Crystal & System & Method & Remark & Thermochemical threshold energy at 0 K [eV] \\
\hline
the gas-phase ion-pair formation e⁻ + AlH3(C2H4) → AlH3⁻ + C2H4⁺ + e⁻ & - & PBE0-D3(BJ)//ωB97X-D3(BJ) & not checked against measurements & 10.22 \\
gas-phase dissociative electron attachment e⁻ + Ir(MeCp)(C2H4) → Ir(MeCp)⁻ + C2H4 & - & PBE0-D3(BJ)//ωB97X-D3(BJ) & not checked against measurements & 2.04 \\
dissociative electron capture by gaseous P(NH$_2$)$_3$ to form the P(NH$_2$)$_2$⁻ anion and neutral NH$_2$ & - & PBE0-D3(BJ)//ωB97X-D3(BJ) & not checked against measurements & 3.18 \\
the gas-phase dissociative electron attachment e⁻ + (SiMe2OMe)2O → CH3Si(O)(CH3)OCH3 + SiMe2(OMe)⁻ & parent molecule: 1,3-dimethoxytetramethyldisiloxane & PBE0-D3(BJ)//ωB97X-D3(BJ) & not checked against measurements & 4.95 \\
the gas-phase dissociative electron attachment e⁻ + SiH(OEt)2 → SiH(OEt) + OEt⁻ & - & CCSD(T)//ωB97X-D3(BJ) & not checked against measurements & 1.67 \\
gas-phase dissociative electron attachment e⁻ + BHMeCl → BHMe + Cl⁻ & - & CCSD(T)//ωB97X-D3(BJ) & not checked against measurements & 1.80 \\
the gas-phase ion-pair formation e⁻ + Te(NH2)(NEtMe) → Te(NEtMe)⁺ + NH2⁻ + e⁻ & - & r2SCAN-D4//ωB97X-D3(BJ) & not checked against measurements; a ground state's spin is unsure & 8.78 \\
gas-phase dissociative ionization e⁻ + InMe(NEt2) → InMe + NEt2⁺ (rearranged) + 2 e⁻ & - & PBE0-D3(BJ)//ωB97X-D3(BJ) & not checked against measurements & 6.17 \\
loss of Cl⁻ from MoCl$_2$I on gas-phase electron attachment to leave neutral MoClI & - & B2GP-PLYP-D3(BJ)//ωB97X-D3(BJ) & not checked against measurements & 0.47 \\
gas-phase dissociative electron attachment e⁻ + Ga(vinyl) → Ga⁻ + C2H3 & - & CCSD(T)//ωB97X-D3(BJ) & not checked against measurements; an atom's spin-orbit lowering may be too small & 2.79 \\
the gas-phase dissociative electron attachment e⁻ + EtC≡CEt → CH3CHCCCH2CH3⁻ + H & parent molecule: 3-hexyne & PBE0-D3(BJ)//ωB97X-D3(BJ) & not checked against measurements & 2.99 \\
gas-phase ion-pair formation e⁻ + Ru(cod)(CO) → Ru(cod)⁻ + CO⁺ + e⁻ & cod: 1,5-cyclooctadiene & r2SCAN-D4//ωB97X-D3(BJ) & not checked against measurements & 15.70 \\
gas-phase dissociative ionization e⁻ + Hf(NH2)2(NMe2) → Hf(NH2)2⁺ + NMe2 + 2 e⁻ & - & ωB97M-V//ωB97X-D3(BJ) & not checked against measurements & 10.06 \\
the gas-phase dissociative electron attachment e⁻ + AlHF → AlH + F⁻ & - & r2SCAN-D4//ωB97X-D3(BJ) & not checked against measurements & 2.27 \\
electron-impact ion-pair formation from gas-phase Zn(SiCl$_3$)Cl giving Zn(SiCl$_3$)⁺ and Cl⁻ & - & PBE0-D3(BJ)//ωB97X-D3(BJ) & not checked against measurements & 8.16 \\
gas-phase OH⁺ formation via e⁻ + Sb(OH)$_2$ → Sb(OH) + OH⁺ + 2e⁻ & - & ωB97M-V//ωB97X-D3(BJ) & not checked against measurements & 16.37 \\
gas-phase dissociative ionization e⁻ + Si(NMe2)2(OH) → Si(NMe2)(OH) + NMe2⁺ + 2 e⁻ & - & PBE0-D3(BJ)//ωB97X-D3(BJ) & not checked against measurements; a ground state's spin is unsure; the ion is taken intact, though it has a lower isomer & 10.59 \\
gas-phase dissociative ionization e⁻ + FeCp(SiH3)(CO)2 → Fe(SiH3)(CO)2 + Cp⁺ + 2 e⁻ & - & r2SCAN-D4//ωB97X-D3(BJ) & not checked against measurements; the double hybrid and the other functionals disagree; a ground state's spin is unsure & 12.52 \\
dissociative (e,2e) reaction of gas-phase SbO leading to O⁺ and atomic Sb & - & B2GP-PLYP-D3(BJ)//ωB97X-D3(BJ) & not checked against measurements & 17.90 \\
gas-phase dissociative ionization e⁻ + HfCpMe → HfCp⁺ + CH3 + 2 e⁻ & - & PBE0-D3(BJ)//ωB97X-D3(BJ) & not checked against measurements; a ground state's spin is unsure & 8.97 \\
dissociative electron capture by gaseous InH(OH) to form the InH⁻ anion and neutral OH & - & B2GP-PLYP-D3(BJ)//ωB97X-D3(BJ) & not checked against measurements & 2.16 \\
AlH$_2$(CO)⁻ + H dissociation channel of electron attachment to an isolated AlH$_3$(CO) molecule & - & ωB97M-V//ωB97X-D3(BJ) & not checked against measurements & 2.31 \\
electron-impact ion-pair formation from gas-phase CFCl$_2$Br giving CFClBr⁺ and Cl⁻ & - & PBE0-D3(BJ)//ωB97X-D3(BJ) & not checked against measurements & 7.69 \\
gas-phase electron-impact dissociative ionization e + TiF$_2$(OH) → TiF$_2$⁺ + OH + 2e & - & r2SCAN-D4//ωB97X-D3(BJ) & not checked against measurements & 13.06 \\
the gas-phase dissociative electron attachment e⁻ + BH2F → BH2 + F⁻ & - & B2GP-PLYP-D3(BJ)//ωB97X-D3(BJ) & not checked against measurements & 3.86 \\
gas-phase dissociative ionization e⁻ + PCl2(OSiMe3) → PCl2 + OSiMe3⁺ (rearranged) + 2 e⁻ & - & r2SCAN-D4//ωB97X-D3(BJ) & not checked against measurements & 10.29 \\
gas-phase electron-impact dissociative ionization e + MoH$_2$ → MoH⁺ + H + 2e & - & ωB97M-V//ωB97X-D3(BJ) & not checked against measurements & 9.92 \\
the gas-phase ion-pair formation e⁻ + SnEt2Cl → SnEtCl⁻ + C2H5⁺ + e⁻ & - & PBE0-D3(BJ)//ωB97X-D3(BJ) & not checked against measurements & 8.15 \\
dissociative (e,2e) reaction of gas-phase TiCl leading to Cl⁺ and atomic Ti & - & CCSD(T)//ωB97X-D3(BJ) & not checked against measurements; a ground state's spin is unsure & 17.13 \\
gas-phase dissociative electron attachment e⁻ + Ni(CO)(CNMe) → Ni(CNMe)⁻ + CO & CNMe: methyl isocyanide & r2SCAN-D4//ωB97X-D3(BJ) & not checked against measurements; the double hybrid and the other functionals disagree & 2.03 \\
gas-phase electron-impact dissociative ionization e + IrF$_3$Cl → IrF$_3$⁺ + Cl + 2e & - & CCSD(T)//ωB97X-D3(BJ) & not checked against measurements; includes a large, rough spin-orbit shift; a ground state's spin is unsure & 13.66 \\
the gas-phase dissociative ionization e⁻ + TeCl(NH2) → Te(NH2) + Cl⁺ + 2 e⁻ & - & B2GP-PLYP-D3(BJ)//ωB97X-D3(BJ) & not checked against measurements & 15.58 \\